Simulation summary

With r²SCAN+rVV10, we obtain for wurtzite GaN with Sc on 50% of the cation sites ((0001) film at +3% biaxial strain, one quasi-random Ga24Sc24N48 cell) (remark: not checked against measurements) a lattice parameter a of 3.484 Å and a lattice parameter c of 4.814 Å.
With PBEsol, we obtain for rutile TiO2 ((001) film clamped to the lattice of RhO2, space group P42/mnm, the ideal rutile cell's axes a ≤ b) (remark: not checked against measurements) a lattice parameter a of 4.467 Å, a lattice parameter b of 4.467 Å, a c of 2.997 Å and a formula-unit volume of 29.91 Å³.
Calculations on perovskite (SrTiO₃)_4 containing 1 substitutional Zr at Ti positions (epitaxial (110) film, -2% in-plane biaxial strain, P1 symmetry, axes apc ≤ bpc) with LDA (remark: not checked against measurements; for one orientation of the dopants) yield a lattice parameter a of 3.890 Å, a lattice parameter b of 3.913 Å, a c of 3.830 Å, a formula-unit volume of 58.25 Å³, a mean interoctahedral B–X–B bond angle of 163.5 ° and a maximum deviation of the cell angles from 90° of 2.1 °.
With LDA, we obtain for zinc blende GaN doped with 16.7% Lu on the cation sites (fully relaxed, single Ga₄₀Lu₈N₄₈ SQS) (remark: not checked against measurements) a lattice parameter a of 4.552 Å.
Calculations on Mg and Ti co-doped wurtzite AlN (8.33% and 8.33% of cation sites, respectively) (fully relaxed, single Al₄₀Mg₄Ti₄N₄₈ SQS) with PBEsol (remark: not checked against measurements) yield a lattice parameter a of 3.156 Å and a lattice parameter c of 4.984 Å.
Calculations on perovskite SrSnO3 ((001) film at +1% biaxial strain, space group Pnma, pseudocubic axes a ≤ b) with LDA (remark: not checked against measurements) yield a lattice parameter a of 4.046 Å, a lattice parameter b of 4.046 Å, a c of 3.972 Å, a formula-unit volume of 65.01 Å³ and a mean interoctahedral B–X–B bond angle of 155.7 °.
Calculations on zinc blende Al0.75Sc0.25N with Si on 18.8% of the cation sites and compensating vacancies on 6.25% of the cation sites (stress-free, one quasi-random Al24Sc12Si9N48 cell) with LDA (remark: not checked against measurements) yield a lattice parameter a of 4.400 Å.
Calculations on anatase-type TiO₂ doped with 1 Ti-site La and 1 O-site F per 8 formula units (lowest-energy configuration found, zero stress, space group Cm, ideal anatase axes with a ≤ b) with LDA (remark: not checked against measurements; functionals give different space groups) yield a lattice parameter a of 3.740 Å, a lattice parameter b of 3.750 Å, a c of 10.245 Å, a formula-unit volume of 35.91 Å³ and a maximum deviation of the cell angles from 90° of 1.3 °.